Relaxed structures from a DFT study of SiHI2 adsorbed on Si-terminated Mo3Si(110) precovered with 17.7 Mo per nm²

They can include metastable forms and reference structures, such as a clean host or a free molecule. Learned potentials proposed many of the starting structures, and made any amorphous part.

A slab (HI2Mo72Si25), relaxed in rev-vdW-DF2 with the first 32 atoms held:
100
Lattice="11.9807 0 0 -3.9936 11.2955 0 0 0 27.5" pbc="T T F"
Si 5.99 0 6
Si 9.984 1.412 6
Si 1.997 2.824 6
Si 5.99 4.236 6
Si -1.997 5.648 6
Si 1.997 7.06 6
Si 5.99 8.472 6
Si -1.997 9.884 6
Mo 0.499 0.706 6.865
Mo 3.494 0.706 6.865
Mo -0.499 3.53 6.865
Mo 8.486 3.53 6.865
Mo 4.493 6.354 6.865
Mo 7.488 6.354 6.865
Mo 0.499 9.178 6.865
Mo 3.494 9.178 6.865
Mo 7.987 0.706 7.729
Mo 5.99 2.118 7.729
Mo 3.994 3.53 7.729
Mo 1.997 4.942 7.729
Mo 0 6.354 7.729
Mo -1.997 7.766 7.729
Mo 7.987 9.178 7.729
Mo 5.99 10.589 7.729
Mo 1.498 2.118 8.594
Mo 10.483 2.118 8.594
Mo 6.489 4.942 8.594
Mo 9.485 4.942 8.594
Mo 2.496 7.766 8.594
Mo 5.491 7.766 8.594
Mo -1.498 10.589 8.594
Mo 1.498 10.589 8.594
Si 0.007 0.016 9.429
Si 3.987 1.404 9.438
Si 7.991 2.831 9.432
Si -0.006 4.224 9.432
Si 3.995 5.652 9.43
Si 7.982 7.043 9.428
Si 0.012 8.478 9.431
Si 3.98 9.869 9.431
Mo 6.511 0.731 10.327
Mo 9.46 0.678 10.319
Mo 5.467 3.504 10.334
Mo 2.508 3.557 10.333
Mo 1.481 6.32 10.333
Mo -1.469 6.379 10.327
Mo -2.509 9.156 10.314
Mo 6.509 9.204 10.319
Mo 1.992 0.706 11.189
Mo -0.003 2.118 11.187
Mo 9.984 3.533 11.189
Mo 7.984 4.931 11.172
Mo 5.982 6.348 11.165
Mo 3.994 7.756 11.185
Mo 1.989 9.169 11.19
Mo 0 10.581 11.187
Mo 4.46 2.063 12.049
Mo 8.481 7.751 12.023
Mo 4.467 10.547 12.035
Mo 7.503 10.624 12.038
Mo 7.511 2.162 12.061
Mo 0.466 4.9 12.056
Mo 3.527 4.976 12.064
Mo -0.476 7.801 12.061
Si 9.984 1.427 12.868
Si 1.989 2.805 12.877
Si 5.976 4.221 12.871
Si 9.964 5.624 12.88
Si 2.002 7.064 12.882
Si 5.971 8.44 12.872
Si -1.991 9.899 12.87
Si 1.98 11.281 12.862
Mo 7.427 6.282 13.742
Mo 3.466 0.638 13.926
Mo 0.509 0.739 13.889
Mo -0.501 3.481 13.928
Mo 8.51 3.58 13.945
Mo 3.442 9.133 13.874
Mo 0.507 9.213 13.933
Mo 4.521 6.377 13.952
Mo 7.975 0.693 14.467
Mo 5.983 2.119 14.486
Mo 3.987 3.49 14.492
Mo 2.016 4.93 14.491
Mo 0.034 6.312 14.486
Mo -2.008 7.727 14.54
Mo 7.977 9.175 14.499
Mo 5.955 10.573 14.458
Mo 10.367 1.973 15.379
Mo 1.651 2.19 15.432
Mo 6.439 4.839 15.377
Mo 9.619 5.143 15.433
Mo 2.417 7.639 15.44
Mo 5.604 7.982 15.434
Mo -1.756 10.496 15.445
Mo 1.756 10.682 15.419
H -0.726 8.812 15.497
Si 7.917 7.018 16.144
I 2.268 9.183 17.738
I 1.774 0.689 17.757

A slab (HI2Mo72Si25), relaxed in rev-vdW-DF2 with the first 32 atoms held:
100
Lattice="11.9807 0 0 -3.9936 11.2955 0 0 0 27.5" pbc="T T F"
Si 5.99 0 6
Si 9.984 1.412 6
Si 1.997 2.824 6
Si 5.99 4.236 6
Si -1.997 5.648 6
Si 1.997 7.06 6
Si 5.99 8.472 6
Si -1.997 9.884 6
Mo 0.499 0.706 6.865
Mo 3.494 0.706 6.865
Mo -0.499 3.53 6.865
Mo 8.486 3.53 6.865
Mo 4.493 6.354 6.865
Mo 7.488 6.354 6.865
Mo 0.499 9.178 6.865
Mo 3.494 9.178 6.865
Mo 7.987 0.706 7.729
Mo 5.99 2.118 7.729
Mo 3.994 3.53 7.729
Mo 1.997 4.942 7.729
Mo 0 6.354 7.729
Mo -1.997 7.766 7.729
Mo 7.987 9.178 7.729
Mo 5.99 10.589 7.729
Mo 1.498 2.118 8.594
Mo 10.483 2.118 8.594
Mo 6.489 4.942 8.594
Mo 9.485 4.942 8.594
Mo 2.496 7.766 8.594
Mo 5.491 7.766 8.594
Mo -1.498 10.589 8.594
Mo 1.498 10.589 8.594
Si 0.009 0.014 9.432
Si 3.984 1.398 9.432
Si 7.995 2.834 9.431
Si -0.008 4.222 9.433
Si 4.001 5.658 9.431
Si 7.979 7.048 9.428
Si 0.01 8.485 9.432
Si 3.983 9.871 9.433
Mo 6.513 0.737 10.324
Mo 9.462 0.675 10.323
Mo 5.466 3.495 10.317
Mo 2.518 3.561 10.324
Mo 1.476 6.322 10.323
Mo -1.474 6.383 10.323
Mo -2.517 9.148 10.319
Mo 6.51 9.209 10.323
Mo 1.995 0.706 11.188
Mo -0.001 2.116 11.192
Mo 9.983 3.526 11.182
Mo 7.988 4.94 11.176
Mo 5.988 6.354 11.176
Mo 3.99 7.764 11.182
Mo 1.996 9.176 11.192
Mo 0.001 10.588 11.188
Mo 8.454 7.719 12.046
Mo 4.458 2.069 12.056
Mo 7.524 2.165 12.062
Mo 0.47 4.896 12.054
Mo 3.526 4.992 12.062
Mo -0.469 7.808 12.054
Mo 4.46 10.546 12.055
Mo 7.517 10.633 12.054
Si 5.991 4.237 12.815
Si 9.986 1.424 12.863
Si 1.986 2.814 12.863
Si 9.968 5.623 12.85
Si 2.008 7.066 12.863
Si 5.973 8.448 12.85
Si -1.99 9.894 12.857
Si 1.991 11.283 12.863
Mo 0.525 0.75 13.918
Mo 3.459 0.656 13.915
Mo -0.548 3.489 13.921
Mo 8.518 3.588 13.942
Mo 7.462 6.319 13.907
Mo 4.537 6.403 13.942
Mo 3.472 9.118 13.922
Mo 0.532 9.216 13.918
Mo 7.986 0.704 14.474
Mo 5.99 2.118 14.473
Mo 3.994 3.531 14.473
Mo 1.995 4.94 14.474
Mo -0.005 6.347 14.472
Mo -2 7.761 14.462
Mo 7.984 9.173 14.462
Mo 5.986 10.582 14.472
Mo 10.371 1.928 15.374
Mo 1.6 2.297 15.366
Mo 6.339 4.729 15.359
Mo 9.604 5.207 15.42
Mo 2.355 7.597 15.374
Mo 5.7 7.967 15.421
Mo -1.622 10.412 15.363
Mo 1.632 10.746 15.366
Si 6.736 5.288 17.761
I 9.345 5.25 18.231
I 5.833 7.737 18.23
H 6.359 4.756 19.118

A slab (HI2Mo72Si25), relaxed in rev-vdW-DF2 with the first 32 atoms held:
100
Lattice="11.9807 0 0 -3.9936 11.2955 0 0 0 27.5" pbc="T T F"
Si 5.99 0 6
Si 9.984 1.412 6
Si 1.997 2.824 6
Si 5.99 4.236 6
Si -1.997 5.648 6
Si 1.997 7.06 6
Si 5.99 8.472 6
Si -1.997 9.884 6
Mo 0.499 0.706 6.865
Mo 3.494 0.706 6.865
Mo -0.499 3.53 6.865
Mo 8.486 3.53 6.865
Mo 4.493 6.354 6.865
Mo 7.488 6.354 6.865
Mo 0.499 9.178 6.865
Mo 3.494 9.178 6.865
Mo 7.987 0.706 7.729
Mo 5.99 2.118 7.729
Mo 3.994 3.53 7.729
Mo 1.997 4.942 7.729
Mo 0 6.354 7.729
Mo -1.997 7.766 7.729
Mo 7.987 9.178 7.729
Mo 5.99 10.589 7.729
Mo 1.498 2.118 8.594
Mo 10.483 2.118 8.594
Mo 6.489 4.942 8.594
Mo 9.485 4.942 8.594
Mo 2.496 7.766 8.594
Mo 5.491 7.766 8.594
Mo -1.498 10.589 8.594
Mo 1.498 10.589 8.594
Si 0.007 0.01 9.434
Si 3.984 1.401 9.434
Si 7.994 2.832 9.427
Si -0.004 4.224 9.429
Si 4.006 5.659 9.428
Si 7.979 7.053 9.428
Si 0.002 8.482 9.436
Si 3.99 9.873 9.428
Mo 6.505 0.72 10.323
Mo 9.469 0.677 10.33
Mo 5.472 3.497 10.33
Mo 2.521 3.56 10.324
Mo 1.488 6.33 10.32
Mo -1.479 6.378 10.333
Mo -2.523 9.155 10.325
Mo 6.512 9.207 10.331
Mo 1.995 0.707 11.193
Mo -0.004 2.113 11.19
Mo 9.987 3.53 11.172
Mo 7.991 4.945 11.163
Mo 5.995 6.349 11.182
Mo 4.003 7.771 11.179
Mo 2.002 9.178 11.183
Mo -0.004 10.592 11.192
Mo 7.493 2.129 12.03
Mo 0.485 4.916 12.038
Mo 3.531 4.987 12.041
Mo -0.473 7.809 12.04
Mo 4.458 2.076 12.06
Mo 8.461 7.721 12.051
Mo 4.477 10.552 12.053
Mo 7.52 10.636 12.06
Si 9.99 1.428 12.91
Si 2.006 2.811 12.872
Si 6.006 4.264 12.885
Si 9.982 5.649 12.881
Si 2.018 7.085 12.859
Si 5.992 8.457 12.876
Si -1.996 9.888 12.868
Si 1.989 11.274 12.875
Mo 8.528 3.606 13.754
Mo 0.532 0.742 13.94
Mo 3.47 0.665 13.938
Mo -0.511 3.496 13.859
Mo 7.469 6.298 13.912
Mo 4.507 6.423 13.904
Mo 0.534 9.226 13.907
Mo 3.492 9.151 13.911
Mo 8.008 0.703 14.524
Mo 5.983 2.116 14.501
Mo 4.012 3.584 14.48
Mo 2.014 4.951 14.461
Mo 0.012 6.372 14.474
Mo -1.988 7.725 14.481
Mo 7.978 9.158 14.479
Mo 6.02 10.59 14.486
Mo 1.557 2.326 15.381
Mo 2.309 7.647 15.409
Mo 5.683 7.836 15.437
Mo -1.626 10.377 15.366
Mo 1.666 10.691 15.43
Mo 10.353 2.116 15.483
Mo 6.333 4.791 15.49
Mo 9.693 4.856 15.459
Si 7.889 2.831 16.119
H 10.632 3.587 16.651
I 1.85 9.146 17.736
I 5.88 6.346 17.769
